Cs2AgHCl6 [P42/mnm]; r2SCAN+rVV10 shifted to the HSE06 gap; calculated absorption edge offset above E_g 0.23 eV; direct absorption onset at α = 10 μm⁻¹ 2.30 eV; direct optical absorption coefficient α at λ = 589 nm 0.30 per μm; ideal solar conversion efficiency of a 0.5 micron thick PV cell without phonon-assisted absorption 17.7 %
bismuth sulfochloride [Pnma]; r2SCAN shifted to the HSE06 gap + spin-orbit coupling; calculated absorption edge offset above E_g 0.27 eV; direct absorption onset at α = 10 μm⁻¹ 2.65 eV; direct optical absorption coefficient α at λ = 589 nm 0.61 per μm; ideal solar conversion efficiency of a 0.5 micron thick PV cell without phonon-assisted absorption 18.0 %
Rb3Cr2NpSe6 [C2/m]; r2SCAN+rVV10 shifted to the HSE06 gap; calculated absorption edge offset above E_g 0.10 eV; direct absorption onset at α = 10 μm⁻¹ 1.48 eV; direct optical absorption coefficient α at λ = 589 nm 19 per μm; ideal solar conversion efficiency of a 0.5 micron thick PV cell without phonon-assisted absorption 30.0 %
Cs2TiI4F2 [C2/m]; r2SCAN+rVV10 shifted to the HSE06 gap; calculated absorption edge offset above E_g 0.32 eV; direct absorption onset at α = 10 μm⁻¹ 2.26 eV; direct optical absorption coefficient α at λ = 589 nm 1.5 per μm; ideal solar conversion efficiency of a 0.5 micron thick PV cell without phonon-assisted absorption 18.4 %
Sm3IrO7 [Pm]; r2SCAN shifted to the HSE06 gap (remark: 4f levels left out); calculated absorption edge offset above E_g 0.04 eV; direct absorption onset at α = 10 μm⁻¹ 2.41 eV; direct optical absorption coefficient α at λ = 589 nm 6.5 per μm; ideal solar conversion efficiency of a 0.5 micron thick PV cell without phonon-assisted absorption 29.4 %
CsCuRhCl6 [C2]; r2SCAN+rVV10 shifted to the HSE06 gap; calculated absorption edge offset above E_g 0.06 eV; direct absorption onset at α = 10 μm⁻¹ 2.89 eV; direct optical absorption coefficient α at λ = 589 nm 0.00 per μm; ideal solar conversion efficiency of a 0.5 micron thick PV cell without phonon-assisted absorption 10.5 %
CdScNpO6 [P-31c]; r2SCAN shifted to the HSE06 gap + spin-orbit coupling; calculated absorption edge offset above E_g 0.08 eV; direct absorption onset at α = 10 μm⁻¹ 3.86 eV; direct optical absorption coefficient α at λ = 589 nm 0.00 per μm; ideal solar conversion efficiency of a 0.5 micron thick PV cell without phonon-assisted absorption 7.9 %
KSe3 [C2]; r2SCAN+rVV10 shifted to the HSE06 gap; calculated absorption edge offset above E_g 0.05 eV; direct absorption onset at α = 10 μm⁻¹ 1.84 eV; direct optical absorption coefficient α at λ = 589 nm 20 per μm; ideal solar conversion efficiency of a 0.5 micron thick PV cell without phonon-assisted absorption 30.2 %
CsLiNbCl6 [P-31c]; r2SCAN+rVV10 shifted to the HSE06 gap; calculated absorption edge offset above E_g 0.01 eV; direct absorption onset at α = 10 μm⁻¹ 4.42 eV; direct optical absorption coefficient α at λ = 589 nm 0.00 per μm; ideal solar conversion efficiency of a 0.5 micron thick PV cell without phonon-assisted absorption 8.6 %
K2PdBr2Cl2 [Pmm2]; r2SCAN+rVV10 shifted to the HSE06 gap; calculated absorption edge offset above E_g 0.94 eV; direct absorption onset at α = 10 μm⁻¹ 4.04 eV; direct optical absorption coefficient α at λ = 589 nm 0.00 per μm; ideal solar conversion efficiency of a 0.5 micron thick PV cell without phonon-assisted absorption 1.5 %
K2Ca2OsO6 [C2/m]; r2SCAN shifted to the HSE06 gap; calculated absorption edge offset above E_g 0.03 eV; direct absorption onset at α = 10 μm⁻¹ 1.57 eV; direct optical absorption coefficient α at λ = 589 nm 0.019 per μm; ideal solar conversion efficiency of a 0.5 micron thick PV cell without phonon-assisted absorption 14.9 %
ZnInGaTeS3 [P1]; r2SCAN+rVV10 shifted to the HSE06 gap; calculated absorption edge offset above E_g 0.18 eV; direct absorption onset at α = 10 μm⁻¹ 3.32 eV; direct optical absorption coefficient α at λ = 589 nm 0.00 per μm; ideal solar conversion efficiency of a 0.5 micron thick PV cell without phonon-assisted absorption 10.7 %